formula & space group & system & theory & density [g/cm³] & cohesive energy [eV/atom] & states at Fermi level [per eV per atom] \\
\hline
CaSb & P$\bar{6}$2m & treated as non-magnetic & r2SCAN & 4.12 & 3.41 & 0.176 \\